Computed values

Formula & Symmetry & Case & Functional & Remark & Fermi contact hyperfine constant of ⁷⁵As [MHz] & ⁷⁵As dipolar hyperfine coupling A_dip (A∥ = A_iso + 2A_dip) [MHz] \\
\hline
zinc-blende gallium arsenide & F-43m & V_As–V_Ga pair, charge -1, spin 1/2, about Cs symmetry, nucleus: As with 4 Ga at 2.44 to 2.49 Å, 2.47 Å from the atom with the most spin, mean of 2 alike & DD-PBE0 on HSE06 geometries & this charge is never the stable one; the isotropic part lacks core polarization & 32.1 & 12.7 \\